Ca2Ag5Al2 (P4/mmm)
functional: LDA
lowest optical phonon at the zone centre (negative if imaginary): 27.71 cm⁻¹

IrCo3 (Imm2)
functional: LDA
density of states within about 0.2 eV of the Fermi level: 1.388 states/eV per atom
mean Fermi velocity: 2.447 10⁵ m/s
spin polarisation near the Fermi level: 11.78 %
largest spin moment on one atom: 1.315 μB
magnetocrystalline anisotropy (positive for an easy axis): -1.398 meV/atom
magnetocrystalline anisotropy per volume (positive for an easy axis): -20.26 MJ/m³